First-principles data

[HISS] interstitial C near the interface between nitrided SiO₂ and the polar faces of 4H-SiC, 1.8 Å into the amorphous SiO2 from interface 1, the Si face, (0001), of 4H-SiC against nitrided SiO2, bonded to 1 C + 1 H at charge +2, bonded to 1 C + 2 Si at charge -2 (remark: one site in one model; a metastable level in HSE06; its rebonding leaves an atom further out short of a bond; the defect moves or rebonds away from this site; not converged with the cell's size; the same calculation in HSE06 missed its lab check): Et − Ev (+2/+1), 4H-SiC = 0.91 eV
[TASK] vacant C site near the interface of Al₂O₃ on 4H-SiC(0001), Si-coordinated site (CN = 4) in 4H-SiC, d = 1.4 Å from interface 1, (0001) Si face in contact with Al₂O₃ (remark: one site in one model; a metastable level in HSE06; the same calculation in HSE06 missed its lab check): Et − Ev (0/-1), 4H-SiC = 2.87 eV, Et − Ev (-1/-2), 4H-SiC = 2.37 eV